Simulation summary

Task: estimate the DFT-LDA result for CsRbBa₂I₆ (Pmn2₁, #31) (remark: doubtful: it includes the strain energy of another functional's geometry).
Answer: formation energy referenced to the Pnma phases of CsBaI₃ and RbBaI₃ 0.540 meV per atom